{"formula": "pristine (100) surface of TiN", "case": "tricarbonyl(trimethylenemethane)ruthenium adsorbed on a full inhibitor layer of diethyl sulfide (bound by Et2S → C2H5S* + C2H5*; 2.2 per nm²), less one molecule per cell,, A = 1.78 nm² per cell", "xc": "transition-state theory on optB88-vdW//r²SCAN+rVV10", "remark": "not checked against measurements; with estimated vibrations", "Arrhenius E_des for intact molecular desorption at 250 °C [eV]": 1.17, "log10 of the first-order rate constant for molecular desorption in s⁻¹ at 150 °C": 5.4, "log10 of the first-order rate constant for molecular desorption in s⁻¹ at 250 °C": 8.1, "log10 of the first-order rate constant for molecular desorption in s⁻¹ at 350 °C": 9.9}
{"formula": "amorphous MoO3 with 4.1 OH per nm² (a model of molybdenum's native oxide), carrying the product of Ru(cymene)(chd) → Ru(cymene)* + chd", "case": "reaction Ru(cymene)* + H2 → Ru(H2)* + cymene, in-plane cell area 1.46 nm², pressure of the gas 10 Pa", "xc": "transition-state theory on rev-vdW-DF2//r²SCAN+rVV10", "remark": "not checked against measurements; a lower path may exist; a structure isn't fully relaxed; from a constrained structure, not a true saddle; includes a rearrangement of the surface; its electronic state is in doubt; one patch of a glass that a learned potential made; the precursor's own reaction is doubtful; with estimated vibrations", "log10 of the site-normalised net rate (s⁻¹) at 150 °C, parallel reactions not considered": -9.7, "log10 of the site-normalised net rate (s⁻¹) at 250 °C, parallel reactions not considered": -7.1, "log10 of the site-normalised net rate (s⁻¹) at 350 °C, parallel reactions not considered": -5.3, "log10 of the site-normalised net rate (s⁻¹) at 450 °C, parallel reactions not considered": -4.0}
{"formula": "uncovered cubic TaN(100) in a distorted form", "case": "HfCl4 adsorbed on a full inhibitor layer of pyridine (bound by pyridine → C5H4N* + ½ H2; 5.2 per nm²), less one molecule per cell,, A = 1.54 nm² per cell", "xc": "transition-state theory on optB88-vdW//r²SCAN+rVV10", "remark": "not checked against measurements; its electronic state is in doubt; the ideal slab's distortion is peculiar to this cell; with estimated vibrations", "Arrhenius E_des for intact molecular desorption at 250 °C [eV]": 1.84, "log10 of the first-order rate constant for molecular desorption in s⁻¹ at 150 °C": -3.9, "log10 of the first-order rate constant for molecular desorption in s⁻¹ at 250 °C": 0.3, "log10 of the first-order rate constant for molecular desorption in s⁻¹ at 350 °C": 3.1}
{"formula": "bare Ru(0001)", "case": "reaction C3H8ClSi* + H2O → SiMe3Cl + OH* at a full inhibitor layer of chlorotrimethylsilane (bound by SiMe3Cl → SiC3H8Cl* + ½ H2; 2.5 per nm²), 1.57 nm² cell", "xc": "r²SCAN+rVV10", "remark": "this method missed its lab check on layers' densities and losses; some of the layer's molecules broke further as it was packed", "ΔEr for non-interacting reactants going to non-interacting products, with the surface annealed [eV]": -0.66}
{"formula": "amorphous Al₂O₃ surface with an OH density of 7.2 nm⁻²", "case": "reaction Ru(dmpd)2 → Ru(dmpd)* + dmpd* (Ru(dmpd)2 = bis(2,4-dimethylpentadienyl)ruthenium), A = 2.22 nm² per cell", "xc": "HSE06-D3(BJ)//r²SCAN+rVV10", "remark": "not checked against measurements; one patch of a glass that a learned potential made; other bonds change too; the slab has a lower form", "E(adsorbed products) − E(separated reactants), with the surface annealed [eV]": 0.94}
{"formula": "bare (111) face of copper", "case": "reaction [C6H6N]* + Ru(EtCp)2 → EtCp* + [C6H6N]Ru(EtCp) (Ru(EtCp)2 = bis(ethylcyclopentadienyl)ruthenium) at a full inhibitor layer of aniline (bound by aniline → C6H6N* + ½ H2; 5.4 per nm²), less one molecule per cell,, in-plane cell area 1.48 nm², pressure of the gas 10 Pa", "xc": "transition-state theory on r²SCAN+rVV10", "remark": "not checked against measurements; a higher saddle may lie on the way; a surface atom is drawn up, over an unknown barrier; an inhibitor lifts off the surface, over an unknown barrier; from a constrained structure, not a true saddle; the products lie above the transition state; with estimated vibrations", "log10(A / s⁻¹) for the reaction from the adsorbed state at 250 °C": 13.9, "base-10 logarithm of the unimolecular rate constant from the adsorbed state in s⁻¹ at 250 °C": -23.7}
{"formula": "β-Si₃N₄(0001) functionalized with Si-H (6.0 nm⁻²) and NH (6.0 nm⁻²)", "case": "reaction MoF6 → MoF5* + F* (opening one of the surface's Si-N bonds), in-plane cell area 1.50 nm², pressure of the gas 10 Pa", "xc": "transition-state theory on rev-vdW-DF2//r²SCAN+rVV10", "remark": "this method missed its lab check on sticking probabilities; includes a rearrangement of the surface; the adsorbed molecule has a nearly broken bond; the path was followed in a higher electronic state; the product can fall back, so it assumes a further step that takes 1 s; with estimated vibrations", "log10 of the site-normalised net rate (s⁻¹) at 150 °C, parallel reactions not considered": -20.2, "log10 of the site-normalised net rate (s⁻¹) at 250 °C, parallel reactions not considered": -16.8, "log10 of the site-normalised net rate (s⁻¹) at 350 °C, parallel reactions not considered": -16.2, "log10 of the site-normalised net rate (s⁻¹) at 450 °C, parallel reactions not considered": -15.7}
{"formula": "pristine (110) surface of NiAl", "case": "reaction [C4H9S]* + HfCl4 → Cl* + [C4H9S]HfCl3 at a full inhibitor layer of butanethiol (bound by BuSH → C4H9S* + ½ H2; 6.5 per nm²), in-plane cell area 0.92 nm², pressure of the gas 10 Pa", "xc": "transition-state theory on rev-vdW-DF2//r²SCAN+rVV10", "remark": "not checked against measurements; a higher saddle may lie on the way; an inhibitor lifts off the surface, over an unknown barrier; an unconfirmed saddle; with estimated vibrations", "Arrhenius activation energy of the reaction from the adsorbed state at 250 °C [eV]": 1.39, "base-10 logarithm of the unimolecular rate constant from the adsorbed state in s⁻¹ at 250 °C": -0.9, "log10 kr (reverse reaction, kr in s⁻¹) at 250 °C": 1.8, "log10 γ (γ = reaction probability per collision) at 250 °C": -15.6}
{"formula": "α-cristobalite SiO2(101) with 4.9 single silanols per nm²", "case": "reaction O-[C3H9Si]* + HfCl4 → O-HfCl3* + [C3H9Si]Cl at a full inhibitor layer of (dimethylamino)trimethylsilane (bound by SiMe3(NMe2) + H* → SiC3H9* + C2H7N; 2.5 per nm²), less one molecule per cell,, 1.63 nm² cell", "xc": "optB88-vdW//r²SCAN+rVV10", "remark": "not checked against measurements", "transition-state energy referenced to the reactants at infinite separation [eV]": 0.90, "ETS − EIS, with the adsorbed state as initial state (IS) [eV]": 2.10, "ΔE, separated reactants → adsorbed products [eV]": -0.86, "reaction energy between isolated reactants and isolated products [eV]": -0.03}
{"formula": "bare (0001) face of cobalt", "case": "reaction Hf(MeCp)2Me2 → Hf(MeCp)Me2* + MeCp* (Hf(MeCp)2Me2 = dimethylbis(methylcyclopentadienyl)hafnium), A = 1.47 nm² per cell", "xc": "r²SCAN+rVV10", "remark": "this method missed its lab check on barriers; from a constrained structure, not a true saddle", "ETS − EIS, with the adsorbed state as initial state (IS) [eV]": 1.32, "transition-state energy referenced to the reactants at infinite separation [eV]": -0.23}
{"formula": "Si(100) (2×1) reconstructed surface with every dimer atom capped by one H", "case": "reaction C4H10O3P* + H2 → BuPO3H2 + H* at a full inhibitor layer of butylphosphonic acid (bound by BuPO3H2 + H* → PC4H10O3* + H2; 5.1 per nm²), in-plane cell area 1.18 nm², pressure of the gas 10 Pa", "xc": "transition-state theory on HSE06-D3(BJ)//r²SCAN+rVV10", "remark": "r2SCAN+rVV10 missed its lab check on layers' densities and losses; an upper limit; from a constrained structure, not a true saddle; with estimated vibrations", "log10 of the site-normalised net rate (s⁻¹) at 150 °C, parallel reactions not considered": -28.8, "log10 of the site-normalised net rate (s⁻¹) at 250 °C, parallel reactions not considered": -22.5, "log10 of the site-normalised net rate (s⁻¹) at 350 °C, parallel reactions not considered": -18.3, "log10 of the site-normalised net rate (s⁻¹) at 450 °C, parallel reactions not considered": -15.2}
{"formula": "bare β-Mo2N(001)", "case": "HfCl4 adsorbed, A = 1.44 nm² per cell", "xc": "transition-state theory on rev-vdW-DF2//r²SCAN+rVV10", "remark": "not checked against measurements; its electronic state is in doubt; r2SCAN+rVV10's magnetism here may be an artefact; the slab has a lower form", "Arrhenius E_des for intact molecular desorption at 250 °C [eV]": 3.43, "log10 of the first-order rate constant for molecular desorption in s⁻¹ at 150 °C": -22.4, "log10 of the first-order rate constant for molecular desorption in s⁻¹ at 250 °C": -14.5, "log10 of the first-order rate constant for molecular desorption in s⁻¹ at 350 °C": -9.3, "log10 of the first-order rate constant for molecular desorption in s⁻¹ at 450 °C": -5.5}
{"formula": "bare (110) face of tungsten", "case": "(cyclopentadienyl)tris(dimethylamido)hafnium adsorbed on a full inhibitor layer of butyltrihydroxysilane (bound by Si(nBu)(OH)3 → SiC4H11O3* + ½ H2; 5.4 per nm²), A = 1.48 nm² per cell", "xc": "optB88-vdW//r²SCAN+rVV10", "remark": "not checked against measurements", "ΔE_ads for the molecularly adsorbed state (negative = stable) [eV]": -0.77}
{"formula": "wurtzite-structure (B4) CoO(0001) with 5.7 bridging OH per nm², standing in for the native oxide of cobalt", "case": "reaction O-H* + Ru(tmm)(CO)3 → O-Ru(CO)3(tmm·H)* (Ru(tmm)(CO)3 = tricarbonyl(trimethylenemethane)ruthenium) at a full inhibitor layer of butylphosphonic acid (bound by BuPO3H2 → PC4H10O3* + H*; 2.8 per nm²), less one molecule per cell,, A = 1.40 nm² per cell", "xc": "r²SCAN+rVV10", "remark": "not checked against measurements; the reference layer relaxed to a lower form", "transition-state energy referenced to the reactants at infinite separation [eV]": 0.63, "ETS − EIS, with the adsorbed state as initial state (IS) [eV]": 1.61, "ΔETS, inhibited minus uninhibited surface, each at its best site [eV]": 0.43, "ΔE, separated reactants → adsorbed products [eV]": -0.59}
{"formula": "amorphous WO3 with 4.1 OH per nm² (a model of tungsten's native oxide)", "case": "reaction MoCl5 → MoCl4* + Cl* at a full inhibitor layer of ethanol (bound by EtOH + OH* → C2H5O* + H2O; 3.4 per nm²), less one molecule per cell,, 1.46 nm² cell, gas at 10 Pa", "xc": "transition-state theory on r²SCAN+rVV10", "remark": "not checked against measurements; a lower path may exist; one patch of a glass that a learned potential made; the product can fall back, so it assumes a further step that takes 1 s; the top may be a constrained point on the way into the layer; with estimated vibrations", "log10 of the site-normalised net rate (s⁻¹) at 250 °C, parallel reactions not considered": -3.5, "log10 of the site-normalised net rate (s⁻¹) at 400 °C, parallel reactions not considered": -5.7, "log10 of the site-normalised net rate (s⁻¹) at 550 °C, parallel reactions not considered": -7.1}
{"formula": "(2×1)-O/Mo(110) with 1/2 ML of O at 3-fold sites", "case": "reaction Ru(tmm)(CO)3 → RuC6H6O2* + CO* (Ru(tmm)(CO)3 = tricarbonyl(trimethylenemethane)ruthenium), in-plane cell area 1.12 nm², pressure of the gas 10 Pa", "xc": "transition-state theory on r²SCAN+rVV10", "remark": "this method missed its lab check on sticking probabilities; a lower, reacted state exists; with estimated vibrations", "log10(A / s⁻¹) for the reaction from the adsorbed state at 250 °C": 13.9, "base-10 logarithm of the unimolecular rate constant from the adsorbed state in s⁻¹ at 250 °C": 8.2}
{"formula": "pristine (100) surface of TiC", "case": "tetrakis(ethylmethylamido)hafnium adsorbed, A = 1.21 nm² per cell", "xc": "rev-vdW-DF2//r²SCAN+rVV10", "remark": "not checked against measurements; crowded by its periodic images", "ΔE_ads for the molecularly adsorbed state (negative = stable) [eV]": -2.11}
{"formula": "aminated m-HfO₂(001) (3.8 μ-NH₂ and 3.8 μ-OH per nm²)", "case": "reaction N-H* + Ru(EtCp)2 → N-Ru(EtCp)* + EtCpH (Ru(EtCp)2 = bis(ethylcyclopentadienyl)ruthenium), in-plane cell area 1.06 nm², pressure of the gas 10 Pa", "xc": "transition-state theory on r²SCAN+rVV10", "remark": "this method missed its lab check on sticking probabilities; crowded by its periodic images; the slab has a lower form; with estimated vibrations", "log10(A / s⁻¹) for the reaction from the adsorbed state at 250 °C": 13.1, "base-10 logarithm of the unimolecular rate constant from the adsorbed state in s⁻¹ at 250 °C": -10.3}